Q: What does r²SCAN+rVV10 shifted to the HSE06 gap give for monoclinic Sr2SnSe2S2 (No. 11)?
A: The static index of refraction (electronic only) is 2.34, the high-frequency dielectric constant ε∞ is 5.46, the real part of the complex refractive index at 589 nm is 2.49, the static electronic birefringence is 0.141, the birefringence at 589 nm is 0.148 and the lowest photon energy with direct absorption coefficient α_dir ≥ 1 μm⁻¹ is 2.44 eV.

Q: What does r²SCAN+rVV10 shifted to the HSE06 gap give for GaHfCl5 (C2/c)?
A: The static index of refraction (electronic only) is 1.96, the high-frequency dielectric constant ε∞ is 3.84, the real part of the complex refractive index at 589 nm is 2.04, the static electronic birefringence is 0.103, the birefringence at 589 nm is 0.125 and the reciprocal dispersive power is 17.